amorphous HfO2 surface with an OH density of 6.7 nm⁻², reaction EtOH → OEt* + H* (by O-H scission; EtOH = ethanol), 1.19 nm² periodic slab, gas held at 10 Pa by transition-state theory on HSE06-D3(BJ)//r2SCAN+rVV10 (remark: r2SCAN+rVV10 missed its lab check on sticking probabilities; one patch of a glass that a learned potential made; with estimated vibrations) -> log k (base 10, k in s⁻¹) for the surface reaction from the adsorbed state at 250 °C 8.4
amorphous Al2O3 with 7.2 OH per nm², reaction O-H* + Zr(NMe2)4 → O-Zr(NMe2)3* + HNMe2 (Zr(NMe2)4 = tetrakis(dimethylamido)zirconium), 1.11 nm² cell, gas at 10 Pa by transition-state theory on ωB97M-V//r2SCAN+rVV10 (remark: r2SCAN+rVV10 missed its lab check on sticking probabilities; crowded by its periodic images; one patch of a glass that a learned potential made; the slab has a lower form) -> log10 of the rate constant of the reverse reaction in s⁻¹ at 250 °C 3.5, log10 of the reactive uptake coefficient at 250 °C 0.0
Si(100)(2×1)-F, one F atop each dimer atom, etch step (*Si)2(*SiF)SiF + HF(g) → (*Si)(*SiF)SiF2 + *SiH (HF breaking the Si-Si back bond), cell area 1.18 nm² by transition-state theory on r2SCAN+rVV10 (remark: this method missed its lab check on barriers) -> log10 of the rate per empty site in s⁻¹ for gas-phase reactant at 1 Torr crossing the barrier at 25 °C -15.0, log10 of the rate per empty site in s⁻¹ for gas-phase reactant at 1 Torr crossing the barrier at 250 °C -7.3, log10 of the rate per empty site in s⁻¹ for gas-phase reactant at 1 Torr crossing the barrier at 600 °C -3.1, lg(k/s⁻¹) at 25 °C, reactant already adsorbed -12.1, lg(k/s⁻¹) at 250 °C, reactant already adsorbed -1.7, lg(k/s⁻¹) at 600 °C, reactant already adsorbed 3.8
(101) surface of α-cristobalite SiO2 with 4.9 Q³ silanols/nm², band of the bend of OH bonded to Si (the highest in wavenumber of 3 such; one mode per cell) at the reacting site after the step O-H* + Si(nPr)(OMe)3 → O-Si(nPr)(OMe)2* + MeOH, simulation cell of 1.6 nm² by rev-vdW-DF2 (remark: not checked against measurements; the product may have lower forms) -> out-of-plane IR intensity per cell 3.1 km/mol
a-In–Ga–Zn–O with cation ratio In:Ga:Zn = 3:1:2, Ga atom (bonded to 4 O; 3.51 Å from the defect) at an O vacancy holding one H (charge +1; as H on metal; the missing O was bonded to 1 In and 3 Zn; nearest metals Zn at 2.0 Å, In at 2.1 Å, Zn at 2.4 Å, Zn at 2.5 Å and Zn at 3.4 Å) by r2SCAN meta-GGA (remark: such values missed their lab check; a learned potential made the glass) -> nuclear quadrupole coupling constant C_Q of ⁷¹Ga 13.9 MHz, η (EFG) 0.58
β-Si3N4(0001) with 6.0 × 10¹⁴ cm⁻² OH and 6.0 × 10¹⁴ cm⁻² NH, reaction Hacac → acac* + H* (by O-H scission, opening one of the surface's Si-N bonds; Hacac = acetylacetone (enol)), supercell area of 1.50 nm² by rev-vdW-DF2//r2SCAN+rVV10 (remark: r2SCAN+rVV10 missed its lab check on barriers; the slab has a lower form) -> E_TS − E_IS, with the adsorbed state as initial state (IS) 2.03 eV, ΔE_TS (vs. separated reactants) 1.33 eV
peroxide defect formed by hole self-trapping (charge state +2) in a-InGaZnO4 (cooling rate 3 K/ps), average of sites at the valence band top, E_F set to the conduction band minimum, perfect film as the energy zero by DD-PBE0 (remark: a learned potential made the glass; not checked against measurements, and a related check on crystals missed) -> defect formation energy, q = +2 4.10 eV
Ru(PF3)5 (g) + 5 (CH3)2NNH2 (g) = Ru (s) + 10 HCN (g) + 5 PH3 (g) + 15 HF (g) by CCSD(T) with measured sublimation enthalpies -> 298 K reaction enthalpy 18.45 eV
reaction MoF6(g) + 7/2 SiH3N(CH3)2(g) → MoSi2(s) + 3/2 SiF4(g) + 7/2 CH3NCH2(g) + 7 H2(g) by optB88-vdW//rev-vdW-DF2 (remark: this method missed its lab check, putting depositions too far uphill) -> electronic contribution to the reaction energy -2.39 eV, ΔG at 200 °C with each gas at 1 bar -7.42 eV, ΔG at 300 °C with each gas at 1 bar -8.29 eV, ΔG at 400 °C with each gas at 1 bar -9.19 eV
one Rh atom on free-standing monolayer 1H-MoS2 with Nb in place of one Mo by r2SCAN+rVV10 (remark: this method missed its lab check) -> E_b at the lowest-energy site, relative to the free atom (positive = bound) 3.87 eV, E_TS (through-sheet penetration, free atom = 0) 0.23 eV, energy at the most stable site relative to bulk Rh 1.92 eV, E_TS for penetration vs. bulk Rh 6.02 eV, energy change from an adatom on the pristine sheet to the most stable site -0.88 eV, transition-state energy of through-layer migration, adatom on the pristine layer as reference 3.21 eV
TiHF* on N/Ti-terminated TiN(100) by RPBE//rev-vdW-DF2 (remark: the same calculation in rev-vdW-DF2 missed its lab check) -> reaction energy for formation from Ti(s) and HF(g) -1.02 eV
phosphosilicate glass (P/Si molar ratio 0.125, simulated as Si32P4O74), one CO2 molecule, diffusion bottleneck of a single cell, in an Si7P1O8 ring, centered 2.04 Å from the closest atom of the guest-free glass, closest contact d(C–O) = 2.48 Å by rev-vdW-DF2 on r2SCAN+rVV10 geometries (remark: not checked against measurements; the glass is a bond-switching model) -> permeation activation energy E_P (maximum along the most favorable pathway through the glass, measured from the free gas) 1.12 eV, energy barrier for diffusion along the easiest path through the glass (highest point minus lowest-energy site) 1.48 eV
amorphous gallium zinc oxide with an atomic Ga:Zn ratio of 1:1, Ga atom (bonded to 5 O at 1.87 to 2.09 Å), sample 2, generated by quenching, no defect introduced by LAK on r2SCAN geometries (remark: such values missed their lab check; a learned potential made the glass) -> nuclear quadrupole coupling constant C_Q of ⁷¹Ga -24.3 MHz
gas-phase reaction Ir(MeCp)(chd) → Ir(MeCp) + chd, chd: 1,3-cyclohexadiene by ωB97M-V//PBE0-D3(BJ) (remark: not checked against measurements) -> enthalpy of reaction at 298 K 456.4 kJ/mol
cubic Co (Fm-3m, #225), freestanding 0.2-nm-thick (111)-oriented thin film, conduction along [1-21] at 300 K, thickness of 1 atomic plane by DFT (PBEsol) (remark: not checked against measurements) -> ballistic conductance per unit width 7.99 G₀/nm, ballistic electrical conductance divided by cross-section area 3.10 ×10¹⁵ S/m², ballistic G/A as a fraction of the bulk value 1.85, CRTA conductivity divided by the bulk value at identical τ 2.20, majority-spin fraction of the ballistic conductance 20 %
SrNiGe (Pnma), r2SCAN structure, axes b < a < c by DFT (PBEsol) -> average Fermi velocity 3.30 ×10⁵ m/s